Calculated properties

Compound & System & Method & Remark & net magnetic moment (spin only) in charge state 0 [μ_B] & Minimum bond length at the Cl atom (Cl–C bond), charge state 0 [Å] & Partial charge of the chlorine atom from intrinsic atomic orbitals, charge state 0 [e] \\
\hline
a C dangling bond (backed by three Si) with added Cl near the interface of SiO2 on the polar faces of 4H-SiC & 0.9 Å into the 4H-SiC from interface 2, the C face, (000-1), of 4H-SiC against SiO2 & HSE & one site in one model & 0.00 & 1.791 & 0.03 \\